Crystal; Symmetry; Case; Method; Remark; Result
N dangling bond plus added F (two Si back-bonds) near the Si3N4/Al0.25Ga0.75N polar-face interfaces; -; 3.3 Å into the a-Si3N4 layer from interface 1 with the (0001) metal face of Al0.25Ga0.75N; TASK; "one site in one model; a lower structure may be missing; the passivant doesn't stay bonded at the defect; the defect moves or rebonds away from this site; the same calculation in HSE06 missed its lab check"; energy of the -1/-2 transition level relative to the valence-band edge of Al0.25Ga0.75N 1.42 eV
Zr-doped layered hexagonal Al0.75Sc0.25N with charge-compensating cation vacancies (Zr on 6.25%, vacancies on 2.08% of cation sites), layers held flat; -; lattice-matched in plane to wurtzite (0001), biaxially strained by -1%, one SQS supercell (Al32Sc12Zr3N48); LDA; not checked against measurements; "a lattice parameter 3.228 Å; unit-cell dimension along the c axis 4.476 Å"
SiO2(101) (α-cristobalite, 4.9 single silanols/nm²); -; "reaction O-Ta(NMe2)4* + NH2 → O-Ta(NMe2)3(NMeCH2)* + NH3 (hydrogen abstraction by a radical; following O-H* + Ta(NMe2)5 → O-Ta(NMe2)4* + HNMe2; the grafted Ta is bonded to one O of the surface), computational cell spanning 1.63 nm^2"; transition-state theory on RPBE//r2SCAN+rVV10; "not checked against measurements; depends by tenths of an eV on whether the radical is hydrogen-bonded; depends on whether the radical takes a hydrogen bond"; "log10 of the reaction rate per free site (s⁻¹) from the gas phase at 1 Torr and 100 °C 4.0; log10 of the reaction rate per free site (s⁻¹) from the gas phase at 1 Torr and 200 °C 3.9; log10 of the reaction rate per free site (s⁻¹) from the gas phase at 1 Torr and 300 °C 3.9; log10 of the reaction rate per free site (s⁻¹) from the gas phase at 1 Torr and 400 °C 3.9"
F at the symmetric (11-24)[1-100] tilt GB in Ru (hcp); -; 1.55 solute atoms/nm²; RPBE; the same calculation in r2SCAN missed its lab check; segregation energy at the most favorable segregation site, referenced to the lowest-energy bulk Ru site (negative means segregation is favorable) -1.76 eV
an extra K atom in amorphous HfO2; -; charge +1, Fermi level at mid-gap, mean over cells' lowest sites; r2SCAN+rVV10 on r2SCAN geometries; "not checked against measurements; a learned potential made the glass; the glass settled further in some cells"; "E_sol (ref. bulk K) -1.88 eV; solution energy (atomic K reference) -2.79 eV"
ZnEt2 adsorbed on amorphous Si3N4 with 4.3 F and 4.3 NH per nm²; -; not dissociated, surface concentration 0.86E14 cm-2; r2SCAN+rVV10; "one small patch, and a learned potential made the glass; the surface is metastable, as it has a lower form"; "closest-contact distance between adsorbate Zn and surface F atoms not bonded to each other 2.79 Å; largest change in Zn–C bond distance upon adsorption 0.015 Å"
formation of Al(CH3)2* and Cl* from Al(CH3)2Cl* on the Al/Sc-terminated Al3Sc(111) slab with Al preadsorbed at an areal density of 16.4 nm⁻²; -; periodic surface cell of 1.16 square nanometres; RPBE//rev-vdW-DF2; "the surface itself rearranges; an adsorbed state may be short-lived"; forward activation barrier from the adsorbed reactant 0.54 eV
amorphous oxide with a metal composition of In:Ga:Zn = 10:1:1; -; "O atom (bonded to 3 In and 1 Ga; 2.72 Å from the defect) at an O vacancy holding two H (charge 0; as two H on metals; the missing O was bonded to 2 Ga and 1 Zn; nearest metals Ga at 1.6 Å, Ga at 2.1 Å, Zn at 2.1 Å, Ga at 3.2 Å and In at 3.5 Å)"; r2SCAN; "not checked against measurements; a learned potential made the glass; includes a lasting rearrangement of the glass; with the core hole its sign may differ"; "initial-state O 1s core-level binding energy shift relative to the O average in the defect-free film 0.39 eV; initial-state O 1s core-level binding energy shift relative to the same atom in the defect-free structure 0.01 eV"
otherwise bare GaN(10-10) surface with one Mg in the nearest same-type top site not bonded to the site; -; reaction H* + H* → H2(g) (recombinative desorption) at two bonded surface atoms (Ga-H and N-H), 1.32 nm² simulation cell; rev-vdW-DF2//r2SCAN+rVV10; not checked against measurements; "reaction energy to the separated products 1.61 eV; reaction energy, final state = products on the surface before desorption 1.51 eV; energy required to desorb the gaseous product 0.10 eV"
Ga vacancy with added 2 H near the interface of Al2O3 on As-terminated In0.5Ga0.5As(001); -; at a depth of 5.4 Å in In0.5Ga0.5As, measured from interface 1 between its upper As-terminated (001) face and Al2O3; r2SCAN; "one site in one model; shallow levels aren't counted"; sole stable charge state within the In0.5Ga0.5As band gap -1 e
Ta; Im-3m; randomly placed Sn atoms on Ta sites, mean over directions with stationary atoms, 6.0 defects for every 100 sites of the host lattice; PBEsol + Kubo-Greenwood; -; "residual electrical resistivity 40.6 μΩ cm; residual electrical resistivity normalized by defect concentration 6.8 μΩ cm per % of sites"
interstitial W in amorphous LaAlO3; -; charge state +4, averaged over cells; r2SCAN; a learned potential made the glass; "Bader charge of W at the migration saddle point 2.08 e; total spin magnetic moment at the top of the migration barrier 1 μB; first-neighbor distance of W at the saddle point for migration 1.77 Å; saddle-point strain energy of the amorphous network during migration 13.39 eV"